Computed values

compound & space group & case & functional & result \\
\hline
rhombohedral AlIn$_3$PSb$_3$ & R3m, no. 160 & - & r2SCAN meta-GGA & elastic constant C33 98.97 GPa; elastic constant C44 23.43 GPa; Poisson's ratio (Hill average) 0.278; Vickers hardness (empirical estimate) 4.061 GPa; longitudinal speed of sound in a polycrystal 4.131 km/s; transverse speed of sound in a polycrystal 2.290 km/s \\
tetragonal Mg$_2$CdZnO$_4$ & P4mm, no. 99 & - & DFT (PBE) & elastic constant C33 115.1 GPa; elastic constant C44 69.33 GPa; Poisson's ratio (Hill average) 0.321; longitudinal speed of sound in a polycrystal 5.961 km/s; transverse speed of sound in a polycrystal 3.060 km/s; elastic Debye temperature 458.3 K \\
tetragonal ScInN$_2$ & P4/mmm, no. 123 & - & DFT (PBE) & elastic constant C33 275.9 GPa; elastic constant C44 125.7 GPa \\
tetragonal TiSF$_2$ & P4/mmm, no. 123 & with the lattice vectors of HfSF$_2$ & DFT (PBEsol) & elastic constant C33 158.0 GPa; elastic constant C44 33.22 GPa; Poisson's ratio (Hill average) 0.144; longitudinal speed of sound in a polycrystal 6.334 km/s; transverse speed of sound in a polycrystal 4.085 km/s; elastic Debye temperature 487.6 K \\
CdI2-type MgBr$_2$ & - & - & r2SCAN+D3(BJ) & elastic constant C33 24.18 GPa; elastic constant C44 6.47 GPa; Poisson's ratio (Hill average) 0.247 \\
Al2PAs & P3m1 & - & DFT (PBEsol) & elastic constant C33 158.9 GPa; elastic constant C44 33.28 GPa; Poisson's ratio (Hill average) 0.279; Vickers hardness (empirical estimate) 6.185 GPa; longitudinal speed of sound in a polycrystal 6.600 km/s; transverse speed of sound in a polycrystal 3.652 km/s \\
hexagonal WMoTe$_4$ & P-6m2, no. 187 & - & rev-vdW-DF2 & elastic constant C33 46.72 GPa; elastic constant C44 20.81 GPa \\
tetragonal Rb$_2$MgF$_4$ & I4/mmm, no. 139 & with the lattice vectors of K$_2$MgF$_4$ & DFT (PBEsol) & elastic constant C33 148.8 GPa; elastic constant C44 7.44 GPa; Poisson's ratio (Hill average) 0.366 \\